DFT results

Crystal, Space group, Case, Method, Theoretical Eg [eV]
Pt2TaS2Se4, P3m1, uniaxial strain ε = +2% along [11-20], HSE06+D3(BJ), 0.00
ZrTiN2, C2, "-4.5% biaxial strain in the (010) plane, other dimensions held", hybrid DFT (HSE06), 0.00